formula, system, theory, remark, ω_max of H (harmonic) [1/cm], q_Bader(H) [e]
interstitial H in amorphous InGaZnO4, "charge -1, with H bonded to In at 2.06 Å, In at 2.08 Å, and 2.32 Å from the nearest O", r2SCAN, a learned potential made the glass; this method's wavenumbers just missed their lab check, 1105, -0.49